First-principles data

crystal; system; method; remark; result
wurtzite AlN alloyed with Y at 8.33% of the cation sites; (0001) film with εxx = εyy = +1% in the film plane, one Al44Y4N48 SQS supercell, all dipoles reversed together via the layered hexagonal structure; r2SCAN meta-GGA; not checked against measurements; "switching barrier Eb 342.5 meV per formula unit; energy difference between the reversed and initial states at fixed dopant positions 0.6 meV per formula unit"
wurtzite AlN with Ca on 8.33% of the cation sites and Ti on 8.33% of the cation sites; (0001) film at 0% biaxial strain, one quasi-random Al40Ca4Ti4N48 cell, uniform polarization reversal through the layered hexagonal structure; r2SCAN+rVV10; not checked against measurements; "switching barrier Eb 366.8 meV per formula unit; energy difference between the reversed and initial states at fixed dopant positions 15.3 meV per formula unit; spontaneous polarisation along c, taken as half the switched charge 126.8 μC/cm²"
ZrO2 (Pca2₁) doped with Ti at 12.5% of the cation sublattice; uniform switching through the tetragonal structure, (111) film, ε_biax = +2%, one quasirandom Zr28Ti4O64 cell; DFT (PBEsol); "not checked against measurements; the polar phase is strongly distorted"; "switching barrier Eb 29.6 meV per formula unit; energy difference between the reversed and initial states at fixed dopant positions 11.4 meV per formula unit; spontaneous polarisation along c, taken as half the switched charge 41.8 μC/cm²"
Al,V-codoped polar orthorhombic ZrO2 (Pca2₁) with 3.12% Al and 3.12% V on the cation sites; fully relaxed, one Zr30AlVO64 SQS, uniform switching through the tetragonal P4_2/nmc structure; DFT (PBEsol); not checked against measurements; "switching barrier Eb 22.2 meV per formula unit; energy difference between the reversed and initial states at fixed dopant positions 3.0 meV per formula unit; spontaneous polarisation along c, taken as half the switched charge 47.6 μC/cm²"
La,V-codoped polar orthorhombic HfO2 (Pca2₁) with 6.25% La and 6.25% V on the cation sites; stress-free, one Hf28La2V2O64 SQS, homogeneous ferroelectric reversal, oxygen shifting across the cation planes via the Pbcm phase; r2SCAN meta-GGA; not checked against measurements; "switching barrier Eb 145.5 meV per formula unit; energy difference between the reversed and initial states at fixed dopant positions 11.8 meV per formula unit; spontaneous polarisation along c, taken as half the switched charge 80.9 μC/cm²"
Mg-Hf co-doped wurtzite AlN with 8.33% Mg and 8.33% Hf on the cation sites; (0001) film, in-plane biaxial strain -2%, a single quasi-random Al40Mg4Hf4N48 configuration, best (lowest) unconstrained path found for reversing P in 48 f.u.; DFT (PBEsol); not checked against measurements; switching barrier Eb 91.6 meV per formula unit
gadolinium-doped HfO2 in the polar Pca2_1 phase, Gd on 12.5% of cation sites with compensating V_O on 3.12% of O sites; (111) film, in-plane biaxial strain -2%, a single quasi-random Hf28Gd4O62 configuration, best (lowest) unconstrained path found for reversing P in 32 f.u.; HSE06 on r2SCAN+rVV10 geometries; not checked against measurements; switching barrier Eb 51.3 meV per formula unit
wurtzite ZnO alloyed with Be at 8.33% of the cation sites; (0001) film, in-plane biaxial strain -1%, a single quasi-random Zn44Be4O48 configuration, best (lowest) unconstrained path found for reversing P in 48 f.u.; DFT (PBEsol); not checked against measurements; switching barrier Eb 59.7 meV per formula unit
polar orthorhombic (Pca21) Hf0.5Zr0.5O2 with Ca on 6.25% of the cation sites and compensating vacancies on 3.12% of the O sites; (001) film at 0% biaxial strain, one quasi-random Hf15Zr15Ca2O62 cell, uniform polarization reversal through the tetragonal structure; r2SCAN+rVV10; not checked against measurements; "switching barrier Eb 43.3 meV per formula unit; energy difference between the reversed and initial states at fixed dopant positions 40.0 meV per formula unit; spontaneous polarisation along c, taken as half the switched charge 41.8 μC/cm²"
HfO2 (orthorhombic, Pca21, polar) with 3.12% of the anions replaced by N and 3.12% by F; tetragonal-phase-mediated homogeneous ferroelectric switching, Hf32O60N2F2 supercell, zero external stress; r2SCAN+rVV10; "not checked against measurements; the tetragonal structure is distorted"; "switching barrier Eb 87.1 meV per formula unit; energy difference between the reversed and initial states at fixed dopant positions -0.1 meV per formula unit; spontaneous polarisation along c, taken as half the switched charge 50.9 μC/cm²"
erbium-doped Hf0.5Zr0.5O2 in the polar Pca2_1 phase, Er on 6.25% of cation sites with compensating V_O on 1.56% of O sites; (111) epitaxial film, biaxial strain of 0%, alloy modelled by one Hf15Zr15Er2O63 SQS, spatially uniform switching where the spacer layers turn polar and the polar layers turn into spacers; HSE06 on r2SCAN+rVV10 geometries; not checked against measurements; switching barrier Eb 46.5 meV per formula unit
strontium-doped Hf0.5Zr0.5O2 in the polar Pca2_1 phase, Sr on 3.12% of cation sites with compensating V_O on 1.56% of O sites; (111) epitaxial film, biaxial strain of +1%, alloy modelled by one Zr16Hf15SrO63 SQS, spatially uniform switching where the spacer layers turn polar and the polar layers turn into spacers; DFT-LDA; not checked against measurements; "switching barrier Eb 49.0 meV per formula unit; energy difference between the reversed and initial states at fixed dopant positions 17.3 meV per formula unit; spontaneous polarisation along c, taken as half the switched charge 50.2 μC/cm²"